antiferrodistortive TiSrO$_{3}$, Pd replacing Ti ($\mathrm{Pd_{Ti}}$), μ$_{tot}$(q = -1) = 1 μB, μ$_{tot}$(q = -2) = 2 μB
functional: HSE06
remark: depends on the cell's size; may include a distortion of the host itself
mass-weighted displacement ΔQ between the charge states (-1/-2): 2.29 amu^½ Å
largest displacement of an atom between the charge states (-1/-2): 0.17 Å

uncoated NiAl(110) substrate, ordered monolayer of the phosphonic acid C18H39O3P (R-PO(OH)2 → RPO3H* + ½ H2, R = octadecyl), 3.46 molecules/nm², 2 per cell
functional: BEEF-vdW on rev-vdW-DF2 geometries
remark: this kind of calculation missed its lab check; such changes were mostly too negative
change in work function on coating: -1.67 eV

diamond (C), Zn on a lattice site ($\mathrm{Zn_{C}}$), charge state +1, total spin 3/2, approximate point group Td (-43m)
functional: r2SCAN on HSE06 geometries
remark: such values missed their lab check; not corrected for spin contamination; values under 150 MHz may be the supercell's
zero-field splitting D (spin-spin part only): 0.00 MHz
size of the zero-field splitting E (spin-spin part only): 0.00 MHz

NbN in Fm-3m, No. 225, compressed along the [111] axis, cell otherwise free to relax
functional: r²SCAN
remark: in r2SCAN the structure is unstable, or nearly so, even before it's strained
volume change (at 20% compressive strain): -4.1 %

gas-phase ion-pair formation e⁻ + GaCl2(hmds) → GaCl(hmds)⁺ + Cl⁻ + e⁻, hmds: bis(trimethylsilyl)amido
functional: PBE0-D3(BJ)//ωB97X-D3(BJ)
remark: not checked against measurements
thermochemical threshold energy at 0 K: 7.19 eV

Ga3AlP4 in P-43m, vanadium (V, which isn't a vacancy) on Al's site, an ordered alloy, in the growth that favours it most, with chemical potentials relative to the elements of -1.72 eV for V and -1.37 eV for Al
functional: r2SCAN with HSE06 band edges
remark: not checked against measurements
formation energy with Fermi level at valence band top (charge +1): 1.34 eV
formation energy with Fermi level at valence band top (charge 0): 1.48 eV
formation energy with Fermi level at valence band top (charge -1): 3.31 eV
formation energy with Fermi level at valence band top (charge -2): 5.91 eV
formation energy with Fermi level in mid gap: 1.48 eV

beta-Ga$_{2}$O$_{3}$, Fe replacing Ga complexed with Zr replacing Ga ($\mathrm{Fe_{Ga}}$–$\mathrm{Zr_{Ga}}$), charge +1, spin 5/2, on the Ga site with 6 O at a mean 2.00 Å and the Ga site with 6 O at a mean 2.00 Å, about C1 symmetry, nucleus: O with 2 Ga at 1.84 Å and 1 Fe at 1.96 Å, 1.96 Å from the atom with the most spin
functional: HSE06
principal ¹⁷O hyperfine value (smallest in size): -12.3 MHz
principal ¹⁷O hyperfine value (middle in size): -15.2 MHz
principal ¹⁷O hyperfine value (largest in size): -19.3 MHz
core-polarization part of the isotropic ¹⁷O hyperfine coupling: 2.75 MHz

WO3 in P21/c, Ba on W's site, with the pure elements as reservoirs
functional: HSE06
remark: a hybrid suits this metal reservoir poorly; not checked against measurements
formation energy with Fermi level in mid gap: 6.47 eV
most stable charge with Fermi level in mid gap: 0.00 e
formation energy with Fermi level at valence band top (charge 0): 6.47 eV
formation energy with Fermi level at valence band top (charge -2): 10.06 eV
formation energy with Fermi level at valence band top (charge -4): 14.65 eV

MFM capacitor at 0 V (ferroelectric: Pca21 Hf$_{0.5}$Zr$_{0.5}$O$_{2}$ (001), both electrodes: Si-terminated CoSi$_{2}$ (001)), 8 cation planes thick, ordered alloy, fluorite-type CoSi2 strained to fit the film, abrupt single-domain model, polarization counted from cubic fluorite, with 1 O added for each outermost cation at its top interface, polarized toward the top interface
functional: TASK on r2SCAN+rVV10 geometries
remark: the same calculation in HSE06 missed its lab check; the electrode is strained by up to 5.1%; an electrode reconstructed
electron barrier (interface that the polarization points away from): 1.78 eV
electron barrier (interface that the polarization points toward): 1.47 eV
hole barrier (interface that the polarization points away from): 3.54 eV
hole barrier (interface that the polarization points toward): 3.85 eV

interstitial H near the interface between nitrided SiO$_{2}$ and the polar faces of 4H-SiC, in amorphous SiO$_{2}$, 0.2 Å from interface 2 (nitrided SiO$_{2}$ on C-face 4H-SiC(000-1)), bonded to 1 N for q = +1 and 1 C for q = -1
functional: HISS
remark: one site in one model; includes a wider rearrangement of the stack; its rebonding leaves an atom further out short of a bond; the same calculation in HSE06 missed its lab check
transition level above valence band of 4H-SiC (+1/-1): 1.91 eV

beta-Si$_{3}$N$_{4}$, Mg replacing Si complexed with a Si-on-N antisite defect ($\mathrm{Mg_{Si}}$–$\mathrm{Si_{N}}$), defect charge +3, N site with CN = 3, host d(N–Si) = 1.73–1.74 Å
functional: r²SCAN
remark: such values missed their lab check; the frozen core may make Si's shifts 10 to 20% too large
initial-state Si 2p binding-energy shift from the perfect crystal (one atom 2.1 Å from the defect's centre): 1.52 eV
initial-state Si 2p binding-energy shift from the perfect crystal (one atom 2.2 Å from the defect's centre): 1.52 eV
initial-state Si 2p binding-energy shift from the perfect crystal (one atom 2.6 Å from the defect's centre): 2.15 eV
initial-state Si 2p binding-energy shift from the perfect crystal (one atom 4.0 Å from the defect's centre): 1.45 eV

non-crystalline In-Ga oxide of metal composition In:Ga = 3:1, In atom (neighbours O at 2.05, 2.08, 2.12, 2.17 and 2.18 Å; nearest metal In at 3.25 Å; 2.64 Å from the defect) at an O vacancy (charge +2; the missing O was bonded to 4 In; nearest metals In at 2.5 Å, In at 2.6 Å, In at 2.7 Å, In at 2.8 Å and Ga at 2.9 Å)
functional: HSE06 ΔSCF on r2SCAN geometries
remark: not checked against measurements; a learned potential made the glass; without the cell's charged background, about 0.2 eV higher per unit of positive charge
core-level In 3d binding-energy shift (relative to its element's mean in the defect-free film): 0.20 eV

amorphous Ga-Zn oxide (Ga:Zn = 5:1), O atom (bonded to 2 Ga and 1 Zn; 3.19 Å from the defect) at an O vacancy with one H 2.9 Å away (charge -1; as H on metal; the missing O was bonded to 3 Ga; the metals nearest to the vacant site are Ga at 1.5 Å, Ga at 1.6 Å, Ga at 2.1 Å, Ga at 3.1 Å and Ga at 3.5 Å)
functional: LAK on r2SCAN geometries
remark: such values missed their lab check; a learned potential made the glass; metals trap two of the electrons
quadrupole coupling C_Q of ¹⁷O: 4.42 MHz

amorphous-phase Nb$_{2}$O$_{5}$, reaction Nb-O + CH3OH → Nb-OCH3 + H-O of one molecule with one Nb-O bond, before the molecule approaches the Nb of one NbO6 unit, at a typical 2.15 Å bond whose leaving O is shared by 3 Nb at 118° and 131° to it
functional: r2SCAN+rVV10
remark: a learned potential made the glass
Bader charge of the attacked Nb: 2.88 e
Bader charge of the leaving O: -1.20 e

reaction Ru(cymene)(tmm)* → Ru(cyclo[C(C(CH3)2)CHCHC(CH3)CHCH])(tmm)* + H* on Ru(0001) precovered with 5.0 O per nm², 1.59 nm² cell, cymene: p-cymene, tmm: trimethylenemethane
functional: RPBE//rev-vdW-DF2
remark: the reactant is unbound in this method, so this means little
activation barrier from the adsorbed reactant: 0.82 eV

initially bare 4H-SiC(11-20) after adsorption of 29.8 F per nm², removal of one surface atom as SiF4(g), 1.07 nm² slab cell
functional: rev-vdW-DF2//r2SCAN+rVV10
remark: not checked against measurements; a rebuilt layer, which a real surface needn't reach; an upper bound
removal energy (at the easiest site found, with any ligands taken from the surface): -0.79 eV